Formula  Case  Functional  Remark  Result
(La, Sc)-codoped HfO2 in the antipolar Pbca structure (6.25% and 6.25% cation substitution, respectively, with compensating vacancies at 3.12% of O sites)  stress-free, one quasi-random Hf28La2Sc2O62 cell  r²SCAN+rVV10  -  effective coordination number around O 3.3; average bond length lav of O 2.132 Å
monoclinic (P21/c) ZrO2 with Al on 3.12% and Y on 3.12% of cation sites and compensating vacancies on 1.56% of O sites  stress-free, one quasi-random Zr30AlYO63 cell  r²SCAN+rVV10  -  effective coordination number around O 3.4; average bond length lav of O 2.133 Å
Hf0.5Zr0.5O2 + 6.25 at.% Ti (cation basis), orthorhombic Pbca, antipolar  clamped to the polar phase's (111) plane at +3% biaxial strain, in its own lowest orientation, one quasi-random Hf15Zr15Ti2O64 cell  r²SCAN+rVV10  -  effective coordination number around O 3.4; average bond length lav of O 2.149 Å
polar orthorhombic (Pca21) Hf0.5Zr0.5O2 with Al on 6.25% of the cation sites and compensating vacancies on 1.56% of the O sites  clamped to the polar phase's (111) plane at +1% biaxial strain, in its own lowest orientation, one quasi-random Hf15Zr15Al2O63 cell  r²SCAN+rVV10  -  effective coordination number around O 3.3; average bond length lav of O 2.117 Å
rock salt GaN with Mg on 2.08% of the cation sites and O on 2.08% of the anion sites  stress-free, one quasi-random Ga47MgN47O cell  r²SCAN+rVV10  -  effective coordination number around O 6.0; average bond length lav of O 2.155 Å
Li/Ga co-substituted wurtzite ZnO with cation-site fractions of 8.33% Li and 8.33% Ga  stress-free, one quasi-random Zn40Li4Ga4O48 cell  r²SCAN+rVV10  -  effective coordination number around O 3.9; average bond length lav of O 1.952 Å
polar orthorhombic Hf0.5Zr0.5O2 with Ge substituting for 6.25% of the cations  (111) film at -1% biaxial strain, one quasi-random Hf15Zr15Ge2O64 cell  r²SCAN+rVV10  -  effective coordination number around O 3.2; average bond length lav of O 2.104 Å
Hf0.5Zr0.5O2:Ca (Pca2₁, 6.25% cation-site substitution, 3.12% of O sites vacant for charge balance)  (111) film at 0% biaxial strain, one quasi-random Hf15Zr15Ca2O62 cell  r²SCAN+rVV10  -  effective coordination number around O 3.4; average bond length lav of O 2.136 Å
(In, Nb) co-doped monoclinic ZrO2 (P21/c) with 12.5% In and 12.5% Nb on the cation sites  stress-free, one quasi-random Zr24In4Nb4O64 cell  r²SCAN+rVV10  -  effective coordination number around O 3.4; average bond length lav of O 2.130 Å
wurtzite GaN with Mg on 4.17% of the cation sites and O on 4.17% of the anion sites  stress-free, one quasi-random Ga46Mg2N46O2 cell  r²SCAN+rVV10  -  effective coordination number around O 4.0; average bond length lav of O 2.000 Å
tetragonal (P42/nmc) Hf0.5Zr0.5O2 with Y on 12.5% of the cation sites and compensating vacancies on 3.12% of the O sites  clamped to the polar phase's (111) plane at +2% biaxial strain, in its own lowest orientation, one quasi-random Hf14Zr14Y4O62 cell  r²SCAN+rVV10  the tetragonal cell is distorted, and is tetragonal only on average  effective coordination number around O 3.4; average bond length lav of O 2.164 Å
monoclinic (P21/c) ZrO2 with Y on 3.12% and Sc on 3.12% of cation sites and compensating vacancies on 1.56% of O sites  stress-free, one quasi-random Zr30YScO63 cell  r²SCAN+rVV10  -  effective coordination number around O 3.4; average bond length lav of O 2.143 Å
Gd,Si-codoped polar orthorhombic (Pca2_1) ZrO2 with Gd on 6.25% and Si on 3.12% of the cation sites and compensating vacancies on 1.56% of the O sites  stress-free, one quasi-random Zr29Gd2SiO63 cell  r²SCAN+rVV10  -  effective coordination number around O 3.2; average bond length lav of O 2.112 Å
silicon-doped tetragonal-phase Hf0.5Zr0.5O2 (P42/nmc), doping level 6.25% of cation sites  clamped to the polar phase's (111) plane at +2% biaxial strain, in its own lowest orientation, one quasi-random Hf15Zr15Si2O64 cell  r²SCAN+rVV10  the tetragonal cell is distorted, and is tetragonal only on average  effective coordination number around O 3.0; average bond length lav of O 2.071 Å
tetragonal (P42/nmc) phase of Hf0.5Zr0.5O2 with cation-site Nb on 6.25% of cation sites and anion-site N on 3.12% of anion sites  stress-free, one quasi-random Hf15Zr15Nb2O62N2 cell  r²SCAN+rVV10  -  effective coordination number around O 3.2; average bond length lav of O 2.134 Å; effective coordination number around N 2.6; average bond length lav of N 2.023 Å
Hf0.5Zr0.5O2:Sc (Pca2₁, 6.25% cation-site substitution, 1.56% of O sites vacant for charge balance)  (001) film at +2% biaxial strain, one quasi-random Hf15Zr15Sc2O63 cell  r²SCAN+rVV10  -  effective coordination number around O 3.4; average bond length lav of O 2.147 Å
non-polar orthorhombic (Pbcn) ZrO2 with In on 6.25% of the cation sites and Ta on 6.25% of the cation sites  stress-free, one quasi-random Zr28In2Ta2O64 cell  r²SCAN+rVV10  -  effective coordination number around O 2.8; average bond length lav of O 2.087 Å
tetragonal (P42/nmc) phase of Hf0.5Zr0.5O2 doped with Y on 6.25% of cation sites, with 1.56% of the O sites vacant for charge compensation  clamped to the polar phase's (111) plane at 0% biaxial strain, in its own lowest orientation, one quasi-random Hf15Zr15Y2O63 cell  r²SCAN+rVV10  -  effective coordination number around O 3.4; average bond length lav of O 2.156 Å
monoclinic P21/c Hf0.5Zr0.5O2 doped with 6.25% Ce on the cation sites  stress-free, one quasi-random Hf15Zr15Ce2O64 cell  r²SCAN+rVV10  -  effective coordination number around O 3.4; average bond length lav of O 2.143 Å
Hf0.5Zr0.5O2:Gd (Pca2₁, 6.25% cation-site substitution, 1.56% of O sites vacant for charge balance)  (001) film at -2% biaxial strain, one quasi-random Hf15Zr15Gd2O63 cell  r²SCAN+rVV10  -  effective coordination number around O 3.4; average bond length lav of O 2.125 Å
non-polar orthorhombic (Pbcn) HfO2 with In on 12.5% of the cation sites and Nb on 12.5% of the cation sites  stress-free, one quasi-random Hf24In4Nb4O64 cell  r²SCAN+rVV10  -  effective coordination number around O 2.8; average bond length lav of O 2.069 Å
wz-Zn0.67Mg0.33O with La and compensating vacancies on 12.5% and 6.25% of the cation lattice sites, respectively  stress-free, one quasi-random Zn23Mg16La6O48 cell  r²SCAN+rVV10  -  effective coordination number around O 3.6; average bond length lav of O 2.001 Å
Gd,Ge-codoped polar orthorhombic (Pca2_1) ZrO2 with Gd on 6.25% and Ge on 3.12% of the cation sites and compensating vacancies on 1.56% of the O sites  stress-free, one quasi-random Zr29Gd2GeO63 cell  r²SCAN+rVV10  -  effective coordination number around O 3.2; average bond length lav of O 2.126 Å
tetragonal (P42/nmc) phase of Hf0.5Zr0.5O2 doped with Ni on 6.25% of cation sites, with 3.12% of the O sites vacant for charge compensation  stress-free, one quasi-random Hf15Zr15Ni2O62 cell  r²SCAN+rVV10  the tetragonal cell is distorted, and is tetragonal only on average  effective coordination number around O 3.4; average bond length lav of O 2.135 Å
monoclinic (P21/c) Hf0.5Zr0.5O2 with Ce on 12.5% of the cation sites  clamped to the polar phase's (001) plane at 0% biaxial strain, in its own lowest orientation, one quasi-random Hf14Zr14Ce4O64 cell  r²SCAN+rVV10  -  effective coordination number around O 3.4; average bond length lav of O 2.149 Å
Zn-doped monoclinic Hf0.5Zr0.5O2 (P21/c) with Zn on 3.12% of cation sites and charge-compensating vacancies on 1.56% of O sites  clamped to the polar phase's (001) plane at -2% biaxial strain, in its own lowest orientation, one quasi-random Zr16Hf15ZnO63 cell  r²SCAN+rVV10  -  effective coordination number around O 3.4; average bond length lav of O 2.112 Å
(Lu, Nb) co-doped monoclinic HfO2 (P21/c) with 3.12% Lu and 3.12% Nb on the cation sites  stress-free, one quasi-random Hf30LuNbO64 cell  r²SCAN+rVV10  -  effective coordination number around O 3.4; average bond length lav of O 2.126 Å
rock salt Ga0.75Sc0.25N with O on 12.5% of the anion sites and compensating vacancies on 4.17% of the cation sites  stress-free, one quasi-random Ga34Sc12N42O6 cell  r²SCAN+rVV10  -  effective coordination number around O 4.7; average bond length lav of O 2.124 Å
monoclinic (P21/c) ZrO2 with Al on 12.5% and Si on 6.25% of cation sites and compensating vacancies on 3.12% of O sites  stress-free, one quasi-random Zr26Al4Si2O62 cell  r²SCAN+rVV10  -  effective coordination number around O 2.9; average bond length lav of O 2.035 Å
wz-Zn0.67Mg0.33O with La and compensating vacancies on 8.33% and 4.17% of the cation lattice sites, respectively  stress-free, one quasi-random Zn26Mg16La4O48 cell  r²SCAN+rVV10  -  effective coordination number around O 3.7; average bond length lav of O 1.986 Å
rock salt Ga0.75Sc0.25N with O on 6.25% of the anion sites and compensating vacancies on 2.08% of the cation sites  stress-free, one quasi-random Ga35Sc12N45O3 cell  r²SCAN+rVV10  -  effective coordination number around O 4.8; average bond length lav of O 2.136 Å
Hf0.5Zr0.5O2:Ga (Pca2₁, 6.25% cation-site substitution, 1.56% of O sites vacant for charge balance)  clamped to the polar phase's (111) plane at +3% biaxial strain, in its own lowest orientation, one quasi-random Hf15Zr15Ga2O63 cell  r²SCAN+rVV10  the best-oriented polar phase is strongly distorted  effective coordination number around O 3.2; average bond length lav of O 2.128 Å